Simulation summary

When an In atom (neighbours O at 2.04, 2.09, 2.09 and 2.52 Å; H at 1.75 Å; nearest metal Zn at 3.05 Å; 1.75 Å from the defect) at an O vacancy holding two H (charge 0; as two H on metals; the missing O was bonded to 1 In, 1 Ga and 1 Zn; nearest metals Ga at 2.0 Å, Zn at 2.2 Å, In at 2.2 Å, Ga at 3.0 Å and Zn at 3.7 Å) in reduced-density amorphous InGaZnO4 (ρ = 4.75 g cm⁻³) is calculated with LAK on r2SCAN geometries (remark: such values missed their lab check, which had only other elements; a learned potential made the glass), the quadrupole coupling C_Q of ¹¹⁵In is -283 MHz and the field-gradient asymmetry η is 0.59.